Calculations on SrHg2 (space group P6/mmm, No. 191) (DFT-r2SCAN optimised crystal structure) with GGA-PBEsol (remark: the lattice has imaginary phonons at 295 K in one or more functionals) yield an a-axis ρ₀λ figure of merit in the constant-mean-free-path approximation of 14.8 ×10⁻¹⁶ Ω m², a ρλ along the c axis at constant λ of 16.2 ×10⁻¹⁶ Ω m² and a ρλ product (constant mean free path, from the direction-averaged conductivity) of 15.3 ×10⁻¹⁶ Ω m².